Compound, Symmetry, System, Method, Remark, Magnetic moment [μB/atom]
La2NiTiO6, R-3, -, HSEsol, not the ground state, 0.20
PuRh2Si2, I4/mmm, +3% biaxial strain in the (100) plane, r2SCAN, not the ground state, 1.10
BaIrGeO6, P312, -1% biaxial strain in the (0001) plane, vdW-DF-C09, -, 0.17
cubic Laves phase PuAl2, -, -, LDA, not the ground state, 1.80
Ta3VCrN5, R3m, -, HISS, -, 0.44
Cs2NaVI6, P-3m1, +3% shear strain between [1-100] and [0001], MS0, -, 0.20
Co3AuNi4, Cm, -, PBEsol, -, 0.96
VW3Se6Te2, P-6m2, -, r2SCAN+D3(BJ)+SOC, -, 0.08
Mn2PtIn3, P4/mmm, -, PBEsol, -, 0.94
ZrV2S4, Cm, -, PBEsol, -, 0.08
WCo2Ni, I-4m2, -, r2SCAN, -, 0.58
Rh3NiGa2, P-3m1, -2% uniaxial strain along [1-100], BEEF-vdW, -, 0.23